Calculated properties

compound  space group  case  method  remark  result
MnAs  Pnma  (100) surface, 5.4 Å film  PBEsol  -  average distance from each atom to its closest neighbor 2.417 Å; film thickness (nucleus to nucleus) 5.068 Å; minimum nearest-neighbour distance 2.409 Å
Ga4Te3S  Cm  -  r²SCAN+D3(BJ)  -  modulus of rigidity (Hill average) 17.33 GPa; Young's modulus (Voigt–Reuss–Hill average) 42.58 GPa; Poisson's ratio (Hill) 0.228
rock-salt SbY  Fm3̄m  neutral point defect V_Sb, 32-atom cell, Y-rich  PET-OMAD-S (machine-learned potential)  -  formation energy E_f 0.8 eV
Mg4TeSSe2  I-42m  -  PBEsol  -  longitudinal wave speed cL in a polycrystal 4.555 km s⁻¹; transverse sound velocity vt of the polycrystalline aggregate 2.140 km s⁻¹; elastic-constant Debye temperature TD 239.7 K
Ge₃Nb₅  Fmmm  neutral point defect V_Nb (4-fold site), 32-atom cell, Nb-rich  LDA  -  formation energy E_f 2.1 eV
β-Sn3N4  P63/m  -  PBEsol  without LO-TO splitting  highest-frequency Γ mode without LO–TO splitting 765 cm⁻¹
GaInN₅Sc₃  Cm  -  PBE  -  electron band mass 0.46 m_e
CrNbP₂W₂  P4mm  point defect Ti_Nb, 1 in 4  r2SCAN  -  DOS within ~0.4 eV of EF 0.460 states/eV per atom